{"compound": "reaction Ru(CH2CHCHCH2)(PhEt)* → Ru(CH2CHCHCH2)* + PhEt* on Ru(0001) precovered with 10.1 H per nm²", "system": "1.59 nm² cell, PhEt: ethylbenzene", "method": "optB88-vdW//rev-vdW-DF2", "remark": "the same calculation in rev-vdW-DF2 missed its lab check on clean surfaces' barriers; the barrier may be far too high, as the path may not begin at the reactant's lowest pose; the search may have missed a lower arrangement of the layer", "activation barrier relative to the adsorbed reactant [eV]": 0.41, "apparent activation energy relative to the gas-phase reactant [eV]": -2.34}
{"compound": "an isolated pair of neutral As and Sr atoms", "system": "lowest electronic state found, relative to the separate atoms", "method": "scalar-relativistic Hartree-Fock", "remark": "not checked against measurements", "pair interaction energy at an interatomic distance of 0.7 Å [eV]": 625.8, "pair interaction energy at an interatomic distance of 0.8 Å [eV]": 380.2, "pair interaction energy at an interatomic distance of 0.9 Å [eV]": 245.3, "pair interaction energy at an interatomic distance of 1 Å [eV]": 164.1, "pair interaction energy at an interatomic distance of 1.1 Å [eV]": 111.4, "pair interaction energy at an interatomic distance of 1.2 Å [eV]": 75.84}